First-principles data

Q: What does HSE06 give for Ni in an interstitial position (Ni_{i}) in ZnO (q = +2, spin state 2S = 2)?
A: The on-site force constant of Ni along the softest direction is 10.4 eV/Å², the on-site IFC of Ni (intermediate axis) is 14.3 eV/Å² and the largest eigenvalue of the on-site force-constant matrix of Ni is 14.3 eV/Å².